First-principles data

We ran r2SCAN meta-GGA on Bi2Sn3Au3Sb (P1) and found that its near-Fermi-level density of states (DOS, window half-width ≈ 0.4 eV) is 0.439 states/eV per atom and its energy relative to the composition-weighted average of AuSnSb and AuSnBi in their R3 forms is -1.819 meV per atom.
When Fe replacing Ag in B11 AgTi (P4/nmm) (1 in 16) is calculated with r2SCAN meta-GGA, the near-Fermi-level density of states (DOS, window half-width ≈ 0.4 eV) is 0.523 states/eV per atom, the spin polarization near the Fermi level is -9.30 %, the net spin magnetisation per cell is 2.214 μB and the largest single-site spin moment (m_max) is 2.943 μB.
When GaNi4Sc (F-43m) is calculated with DFT-LDA, the near-Fermi-level density of states (DOS, window half-width ≈ 0.4 eV) is 0.756 states/eV per atom.
We ran DFT-LDA on PdAg3 (P63/mmc) and found that its near-Fermi-level density of states (DOS, window half-width ≈ 0.4 eV) is 0.297 states/eV per atom.
We ran r2SCAN meta-GGA on CuY6Se3S2 (C2/m) and found that its near-Fermi-level density of states (DOS, window half-width ≈ 0.4 eV) is 0.381 states/eV per atom.
When Zr2Cu3Ga (Fmmm) is calculated with r2SCAN-L, the near-Fermi-level density of states (DOS, window half-width ≈ 0.4 eV) is 0.704 states/eV per atom.
We ran r2SCAN meta-GGA on a neutral Rh vacancy defect in PtRhSr6 (P-31c) (32-atom cell) and found that its near-Fermi-level density of states (DOS, window half-width ≈ 0.4 eV) is 0.654 states/eV per atom.
When La4GeTe3 (Cmmm) is calculated with SG4, the near-Fermi-level density of states (DOS, window half-width ≈ 0.4 eV) is 0.475 states/eV per atom.
When a neutral La vacancy defect in ordered LaPd2Ge1.5Si0.5 (P-4m2) (30-atom cell) is calculated with r2SCAN+SOC, the near-Fermi-level density of states (DOS, window half-width ≈ 0.4 eV) is 0.491 states/eV per atom.
When InZnTi4N2 (P-6m2) is calculated with HSE06 hybrid DFT, the near-Fermi-level density of states (DOS, window half-width ≈ 0.4 eV) is 0.338 states/eV per atom.
We ran DFT-LDA on MoZrSeTe3 (P3m1) and found that its near-Fermi-level density of states (DOS, window half-width ≈ 0.4 eV) is 0.401 states/eV per atom.
We ran HSE06 hybrid DFT on GaSn2Sb (I-42d) and found that its near-Fermi-level density of states (DOS, window half-width ≈ 0.4 eV) is 0.043 states/eV per atom.
We ran MS-B86bl on AgAu (Imma) and found that its near-Fermi-level density of states (DOS, window half-width ≈ 0.4 eV) is 0.272 states/eV per atom.
We ran HSE06 hybrid DFT on MgCu2-type Pt2Nd and found that its near-Fermi-level density of states (DOS, window half-width ≈ 0.4 eV) is 1.246 states/eV per atom, its spin polarization near the Fermi level is 63.78 % and its largest single-site spin moment (m_max) is 3.656 μB.
When Rh replacing Ti (8-fold site) in Ti5Si3 (P63/mcm) (1 in 20) is calculated with HSE06 hybrid DFT, the near-Fermi-level density of states (DOS, window half-width ≈ 0.4 eV) is 0.437 states/eV per atom.
We ran HSE06 hybrid DFT on Sr2SiGeS6 (Fm-3m) and found that its near-Fermi-level density of states (DOS, window half-width ≈ 0.4 eV) is 0.355 states/eV per atom.
When Mn replacing Cu in L10 CuAu (P4/mmm) (1 in 16) is calculated with r2SCAN+rVV10, the near-Fermi-level density of states (DOS, window half-width ≈ 0.4 eV) is 0.282 states/eV per atom, the spin polarization near the Fermi level is -6.14 %, the net spin magnetisation per cell is 4.562 μB and the largest single-site spin moment (m_max) is 4.249 μB.
When Ta6GeSe11 (P31m) (middle pair) is calculated with HSE06+D3(BJ), the near-Fermi-level density of states (DOS, window half-width ≈ 0.4 eV) is 0.551 states/eV per atom.
We ran N12 on Ba substituting for Sr (next to 10 Ag and 8 Zn) in Sr2Ag5Zn5 (Pmmm) (1 in 4) and found that its near-Fermi-level density of states (DOS, window half-width ≈ 0.4 eV) is 0.442 states/eV per atom.
When Si replacing Ga in NaCl-type GaTe (1 in 27) is calculated with r2SCAN meta-GGA (remark: doubtful), the near-Fermi-level density of states (DOS, window half-width ≈ 0.4 eV) is 0.463 states/eV per atom.
We ran HSE06 hybrid DFT on Pb replacing Si in Re4YSi2 (P42/mnm) (1 in 8) and found that its near-Fermi-level density of states (DOS, window half-width ≈ 0.4 eV) is 0.326 states/eV per atom.
We ran DFT (PBEsol) on Ni2Pt7Cu5W2 (I-42m) and found that its near-Fermi-level density of states (DOS, window half-width ≈ 0.4 eV) is 0.719 states/eV per atom and its energy relative to the composition-weighted average of WPt6Ni and WCu6Ni in their P4/mmm forms is -78.06 meV per atom.
When a neutral H interstitial in LaY4Se5 (R-3m) (30-atom cell) is calculated with r2SCAN+SOC, the near-Fermi-level density of states (DOS, window half-width ≈ 0.4 eV) is 0.462 states/eV per atom.
When Sc6As2P3S (P-1) is calculated with HSEsol, the near-Fermi-level density of states (DOS, window half-width ≈ 0.4 eV) is 0.160 states/eV per atom.